Simulation summary

When S on O's site next to Ti on Hf's site in monoclinic HfO2 [P21/c] (charge -1, spin 1/2, on the O site with 3 Hf at a mean 2.08 Å, about C1 symmetry, nucleus: Hf with 7 O at 2.04 to 2.25 Å, 3.24 Å from the atom with the most spin) is calculated with PBEsol on HSE06 geometries, the site spin magnetisation (Voronoi-cell integration) is 0.011 electrons.